DFT results

MoHf5C4 in P-3m1, trigonal by MACE-MPA-0 (machine-learned potential) => C11 334.6 GPa, C12 108.6 GPa, C13 64.88 GPa, C33 296.7 GPa, C44 -89.69 GPa